D022-MgAl3 / DFT-HSE06 / E_form 0.0 eV atom⁻¹
Pt3In (I4/mmm), +1.6% uniaxial deformation along [110] / SevenNet-0 (machine-learned potential) (remark: doubtful: it relaxed to a cell whose proportions differ from the given one's by over 8%) / strain energy per atom 1.773 meV/atom / applied uniaxial stress (σ > 0 for tension) 1.996 GPa
AuAg2 (Immm) / DFT-HSE06 / calculated band gap 0.0 eV
Pr2ZrO2 (I4/mmm) / PBEsol+U+SOC (remark: doubtful: the cells may be in different spin or electronic states, so their differences needn't come from the stated change) / net magnetic moment μ 0.9 μ_B/atom
vacancy-ordered double perovskite Cs2PtI6, biaxially strained by +1.5% in the (111) plane / DFT-r2SCAN / strain energy per atom 1.151 meV/atom / average in-plane normal stress (+ tensile, − compressive) 0.297 GPa
Ir5Cu2Ni (R-3m) / MACE-MPA-0 (machine-learned potential) / E_form 0.3 eV atom⁻¹
Cd3Zn5Se4Te4 (R3m) / Stillinger-Weber (force field) / K0 58 GPa
SrFe2O6 (P63/mcm) / N12 (remark: not the ground state) / C44 36.60 GPa / largest on-site spin moment 2.028 μB / Poisson's ratio (Voigt–Reuss–Hill average) 0.324 / aggregate compressional wave velocity VP 6.174 km s⁻¹ / S-wave velocity of the polycrystalline material 3.152 km s⁻¹ / elastic Debye temperature θD 456.5 K
Hf3CoBi (P21/m) / DFT-r2SCAN / mean density of states in a window of roughly ±0.2 eV centred on EF 0.778 states/eV per atom
BaMgAgGa (R3m), +3.6% uniaxial deformation along [0001] / DFT-PBEsol / mean density of states in a window of roughly ±0.2 eV centred on EF 0.643 states/eV per atom / mean Fermi velocity ⟨vF⟩ 3.692 10⁵ m/s / applied uniaxial stress (σ > 0 for tension) 1.613 GPa
ZrS2, sheet, same cell size and shape as SnS2 / DFT-PBEsol / ionization energy 6.4 eV
LaY3As4 (Cmmm) / DFT-r2SCAN / E_form -1.8 eV atom⁻¹